{"formula": "aniline adsorbed on α-cristobalite SiO2(101) with 4.9 NH2 per nm²", "case": "molecularly adsorbed at 0.61 per nm²", "xc": "r2SCAN+rVV10", "remark": "the surface is metastable, as it has a lower form", "deformation energy of the substrate [eV]": 0.07, "molecular deformation energy on adsorption [eV]": 0.02, "interaction term of the adsorption energy, with adsorbate and surface in their deformed geometries [eV]": -0.83, "adsorption energy contribution from nonlocal vdW correlation [eV]": -0.30}
{"formula": "acetic acid adsorbed on AlN(10-10), with one F on each top Al and one H on each top N", "case": "coverage 1.08 per nm², intact", "xc": "r2SCAN+rVV10", "deformation energy of the substrate [eV]": 0.12, "molecular deformation energy on adsorption [eV]": 0.05, "interaction term of the adsorption energy, with adsorbate and surface in their deformed geometries [eV]": -1.08, "adsorption energy contribution from nonlocal vdW correlation [eV]": -0.22}
{"formula": "CH4 on clean Cu(110)", "case": "molecularly adsorbed at 0.93 per nm²", "xc": "r2SCAN+rVV10", "deformation energy of the substrate [eV]": 0.01, "molecular deformation energy on adsorption [eV]": 0.01, "interaction term of the adsorption energy, with adsorbate and surface in their deformed geometries [eV]": -0.21, "adsorption energy contribution from nonlocal vdW correlation [eV]": -0.12, "change in zero-point energy upon adsorption [eV]": 0.00, "highest adsorbate harmonic frequency [1/cm]": 3146}
{"formula": "CoCp(CO)2 adsorbed on bare TiN(111), ending in Ti", "case": "coverage 1.08 per nm², intact", "xc": "r2SCAN+rVV10", "remark": "partly dissociated, with a bond stretched by over 18%; may include a change of the slab's magnetic state; the slab's magnetism is unchecked; the slab's magnetism is probably much exaggerated", "deformation energy of the substrate [eV]": 0.63, "molecular deformation energy on adsorption [eV]": 11.76, "interaction term of the adsorption energy, with adsorbate and surface in their deformed geometries [eV]": -20.13, "adsorption energy contribution from nonlocal vdW correlation [eV]": -0.95}